Simulation summary

Ir(111), with a quarter layer of O in fcc hollows (2×2), Cl atom (bonded to Ir of the surface) of reacted SiMe3Cl (split into C3H9Si (on O) and Cl (on Ir)), coverage 0.98 per nm² by PBEsol ΔSCF on r2SCAN+rVV10 geometries (remark: its lab check passed, but had no case like this; other products may be lower) → BE(Cl 2p3/2) relative to the Fermi edge with single-line experimental calibration 197.21 eV
(2×2)-O_hcp/Ru(0001) at θ_O = 0.25, Cl atom (in Cl2Ge; bonded to Ge) of reacted GeCl4 (split into Cl2Ge (on O and Ru) and 2 × Cl (on Ru)), at a coverage of 0.99/nm² by r2SCAN ΔSCF on r2SCAN+rVV10 geometries (remark: its lab check passed, but had no case like this; other products may be lower) → BE(Cl 2p3/2) relative to the Fermi edge with single-line experimental calibration 198.47 eV
hydroxylated m-HfO2(001) slab with 7.6 bridge-bonded OH per nm² of surface, Cl atom (in Cl3Hf; bonded to Hf; one of 2 alike) of the adsorbed product of the step O-H* + HfCl4 → O-HfCl3* + HCl, at a coverage of 0.95/nm² by HSE06 ΔSCF on r2SCAN+rVV10 geometries (remark: its lab check passed, but had no case like this; the product may have lower forms) → Cl 2p3/2 binding energy (referenced to the vacuum level of the adsorbate-free surface, calibrated to one measured line) 203.37 eV
amorphous InGaZnO4 surface with OH at an areal density of 6.9 nm⁻², Cl atom (in ClH2Si; bonded to Si) of reacted SiH2Cl2 (split into ClH2Si (on O) and Cl (on Ga)), at a coverage of 0.86/nm² by HSE06 ΔSCF on r2SCAN+rVV10 geometries (remark: its lab check passed, but had no case like this; one small patch, and a learned potential made the glass; the surface is metastable, as it has a lower form; other products may be lower) → Cl 2p3/2 binding energy (referenced to the vacuum level of the adsorbate-free surface, calibrated to one measured line) 204.59 eV
distorted, bare (100) slab of cubic TaN, Cl atom (in Cl2HSi; bonded to Si, and to Ta of the surface; one of 2 alike) of reacted SiHCl3 (split into Cl2HSi (on Ta) and Cl (on Ta)), at a coverage of 0.65/nm² by RPBE ΔSCF on r2SCAN+rVV10 geometries (remark: its lab check passed, but had no case like this; the thin slab distorts; the surface is metastable, as it has a lower form; the slab is probably too thin, so it may be 0.4 eV off; other products may be lower) → BE(Cl 2p3/2) relative to the Fermi edge with single-line experimental calibration 200.26 eV
bare, unpassivated NiSi(010) (space group No. 62, Pnma setting, b shortest), Cl atom (bonded to Si) of intact adsorbed SiCl4, at a coverage of 0.89/nm² by r2SCAN ΔSCF on r2SCAN+rVV10 geometries (remark: its lab check passed, but had no case like this; the thin slab distorts; the surface is metastable, as it has a lower form; at best metastable, as a reacted form is lower; a charge-transfer final state, so the main line may lie higher) → BE(Cl 2p3/2) relative to the Fermi edge with single-line experimental calibration 199.56 eV
amorphous Al2O3 with 7.2 OH per nm², Cl atom (no bond to the surface; accepting 3 H bonds from O) of reacted SiMeCl3 (split into CH3Cl2Si (on O) and Cl (with no bond to the surface)), coverage 0.90 per nm² by r2SCAN ΔSCF on r2SCAN+rVV10 geometries (remark: its lab check passed, but had no case like this; one small patch, and a learned potential made the glass; the surface is metastable, as it has a lower form; other products may be lower) → Cl 2p3/2 binding energy (referenced to the vacuum level of the adsorbate-free surface, calibrated to one measured line) 203.11 eV
surface-hydroxylated anatase TiO2(001) (4.7 OH_t/nm²), Cl atom (in Cl3Ti; bonded to Ti, and to Ti of the surface) of the adsorbed product of the step O-H* + TiCl4 → O-TiCl3* + HCl, at a coverage of 0.78/nm² by r2SCAN ΔSCF on r2SCAN+rVV10 geometries (remark: its lab check passed, but had no case like this; the real surface's full reconstruction is left out; the product may have lower forms) → Cl 2p3/2 binding energy (referenced to the vacuum level of the adsorbate-free surface, calibrated to one measured line) 204.19 eV
p(2×1)-O/Mo(110) (0.5 ML, threefold hollow), Cl atom (bonded to Mo; one of 2 alike) of intact adsorbed MoO2Cl2, at a coverage of 0.89/nm² by RPBE ΔSCF on r2SCAN+rVV10 geometries (remark: its lab check passed, but had no case like this; partly dissociated, with a bond stretched by over 18%) → BE(Cl 2p3/2) relative to the Fermi edge with single-line experimental calibration 198.01 eV
bare, unpassivated (110) RuAl, Cl atom (in Cl3OW; bonded to W, and to Ru of the surface) of reacted WOCl4 (split into Cl3OW (on Al and Ru) and Cl (on Al and Ru)), at a coverage of 1.00/nm² by PBEsol ΔSCF on r2SCAN+rVV10 geometries (remark: its lab check passed, but had no case like this; other products may be lower) → BE(Cl 2p3/2) relative to the Fermi edge with single-line experimental calibration 199.20 eV
(101)-oriented α-cristobalite SiO2 with a single-silanol surface concentration of 4.9 × 10¹⁴ cm⁻², Cl atom (in Cl3HMoO; bonded to Mo; one of 3 alike) of the adsorbed product of the step O-MoCl4* + H2O → O-MoCl3(OH)* + HCl (earlier: MoCl5 binds at O-H and loses Cl as HCl), at a coverage of 0.61/nm² by PBEsol ΔSCF on r2SCAN+rVV10 geometries (remark: its lab check passed, but had no case like this; the product may have lower forms) → Cl 2p3/2 binding energy (referenced to the vacuum level of the adsorbate-free surface, calibrated to one measured line) 204.63 eV
fluorinated wurtzite ZnO(10-10), with 11.9 F per nm², Cl atom (in ClMoO2; bonded to Mo) of reacted MoO2Cl2 (split into ClMoO2 (on F, O and Zn) and Cl (on Zn)), at a coverage of 0.75/nm² by r2SCAN ΔSCF on r2SCAN+rVV10 geometries (remark: its lab check passed, but had no case like this; the surface is metastable, as it has a lower form; other products may be lower) → Cl 2p3/2 binding energy (referenced to the vacuum level of the adsorbate-free surface, calibrated to one measured line) 205.81 eV
bare CoSi2(111), ending in a Si-Co-Si trilayer, Cl atom (bonded to Si and Co of the surface) of reacted BCl3 (split into BCl2 (on Co and Si) and Cl (on Co and Si)), coverage 0.91 per nm² by RPBE ΔSCF on r2SCAN+rVV10 geometries (remark: its lab check passed, but had no case like this; other products may be lower) → BE(Cl 2p3/2) relative to the Fermi edge with single-line experimental calibration 198.79 eV
chlorine-passivated Si(100)-2×1 surface with a single Cl on every dimer atom, surface Cl atom (bonded to Hf of the adsorbate; 2.4 Å above the adsorbate-free surface's top heavy atom) beside reacted Hf(OMe)4 (turned into C4H12Cl2HfO4 (with Cl2 from the slab, on Si)), at a coverage of 0.85/nm² by r2SCAN ΔSCF on r2SCAN+rVV10 geometries (remark: its lab check passed, but had no case like this; other products may be lower) → Cl 2p3/2 binding energy (referenced to the vacuum level of the adsorbate-free surface, calibrated to one measured line) 203.77 eV
β-Si3N4 (0001) with surface densities of 6.0 nm⁻² for NH2 and 6.0 nm⁻² for NH, Cl atom (in Cl2H2NSi; bonded to Si; one of 2 alike) of the adsorbed product of the step N-SiCl3* + NH3 → N-SiCl2(NH2)* + HCl (earlier: SiCl4 binds at N-H and loses Cl as HCl), at a coverage of 0.67/nm² by PBEsol ΔSCF on r2SCAN+rVV10 geometries (remark: its lab check passed, but had no case like this; the product may have lower forms) → Cl 2p3/2 binding energy (referenced to the vacuum level of the adsorbate-free surface, calibrated to one measured line) 203.82 eV
bare W(110) slab, Cl atom (bonded to 3 W of the surface) of reacted HfCp2Cl2 (split into C10H9ClHf (on W), H (on W) and Cl (on W)), at a coverage of 0.88/nm² by RPBE ΔSCF on r2SCAN+rVV10 geometries (remark: its lab check passed, but had no case like this; other products may be lower) → BE(Cl 2p3/2) relative to the Fermi edge with single-line experimental calibration 199.74 eV
gaseous chlorodimethylaluminium dimer ([AlMe2Cl]2), Cl atom (bonded to 2 Al; one of 2 alike), isolated molecule by RPBE ΔSCF on r2SCAN+rVV10 geometries (remark: its lab check passed, but lacked some of these elements) → Cl 2p3/2 core-electron binding energy (CEBE) relative to vacuum after calibration to a single measured line 205.96 eV, Cl 2p3/2 core-electron binding energy shift (ΔCEBE) relative to Cl bound to H in an isolated HCl molecule -1.43 eV
bare Rh(111), Cl atom (bonded to Nb, and to 2 Rh of the surface; one of 2 alike) of intact adsorbed NbCl5, coverage 1.01 per nm² by PBEsol ΔSCF on r2SCAN+rVV10 geometries (remark: its lab check passed, but had no case like this; at best metastable, as a reacted form is lower) → BE(Cl 2p3/2) relative to the Fermi edge with single-line experimental calibration 198.71 eV
bare Co(0001) slab, Cl atom (bonded to 3 Co of the surface; one of 2 alike) of reacted BCl3 (split into BCl (on Co) and 2 × Cl (on Co)), at a coverage of 1.19/nm² by r2SCAN ΔSCF on r2SCAN+rVV10 geometries (remark: its lab check passed, but had no case like this; other products may be lower) → BE(Cl 2p3/2) relative to the Fermi edge with single-line experimental calibration 198.65 eV
AlN(0001) with 3/4 ML of F (1 ML = one per top-layer Al atom), Cl atom (bonded to Al of the surface) of reacted AlCl3 (split into AlCl2 (on Al and F) and Cl (on Al)), at a coverage of 1.00/nm² by HSE06 ΔSCF on r2SCAN+rVV10 geometries (remark: its lab check passed, but had no case like this; the slab has an unscreened polarization field; the slab's own field lowers the top's lines by roughly 0.55 eV against the substrate's; other products may be lower) → Cl 2p3/2 binding energy (referenced to the vacuum level of the adsorbate-free surface, calibrated to one measured line) 204.56 eV
bare, unpassivated (100) TiN, Cl atom (in Cl3Si; bonded to Si) of reacted SiCl4 (split into Cl3Si (on Ti) and Cl (on Ti)), at a coverage of 0.86/nm² by r2SCAN ΔSCF on r2SCAN+rVV10 geometries (remark: its lab check passed, but had no case like this; other products may be lower; a charge-transfer final state, so the main line may lie higher) → BE(Cl 2p3/2) relative to the Fermi edge with single-line experimental calibration 199.78 eV
bare C54-TiSi2(001), Cl atom (bonded to Ti of the surface) of reacted TiCl4 (split into Cl3Ti (on Si and Ti) and Cl (on Ti)), coverage 0.64 per nm² by PBEsol ΔSCF on r2SCAN+rVV10 geometries (remark: its lab check passed, but had no case like this; the thin slab distorts; the surface is metastable, as it has a lower form; other products may be lower) → BE(Cl 2p3/2) relative to the Fermi edge with single-line experimental calibration 198.13 eV
bare monoclinic ZrO2(-111), Cl atom (bonded to 2 Zr of the surface; one of 2 alike) of the adsorbed product of the step HfCl3* → HfCl2* + Cl* (earlier: HfCl4 dissociates at its bond to Cl), coverage 0.75 per nm² by PBEsol ΔSCF on r2SCAN+rVV10 geometries (remark: its lab check passed, but had no case like this; the product may have lower forms) → Cl 2p3/2 binding energy (referenced to the vacuum level of the adsorbate-free surface, calibrated to one measured line) 203.24 eV
bare Al(111) slab, Cl atom (bonded to Al of the surface) of the adsorbed product of the step MoO2Cl2 → MoO2Cl* + Cl*, at a coverage of 0.91/nm² by r2SCAN ΔSCF on r2SCAN+rVV10 geometries (remark: its lab check passed, but had no case like this; not fully relaxed in its magnetic state; the product may have lower forms) → BE(Cl 2p3/2) relative to the Fermi edge with single-line experimental calibration 198.17 eV
bare NiAl(110), Cl atom (bonded to Al) of intact adsorbed AlCl3, coverage 1.08 per nm² by PBEsol ΔSCF on r2SCAN+rVV10 geometries (remark: its lab check passed, but had no case like this) → BE(Cl 2p3/2) relative to the Fermi edge with single-line experimental calibration 198.55 eV